Simulation summary

Si₂Sb₂Te₅Se (P1)
functional: HSE06+D3(BJ)
remark: doubtful: it includes the strain energy of another functional's geometry
energy of mixing from SiSbTe3 and SiSbSe3 in the R-3 structure: 3.132 meV/atom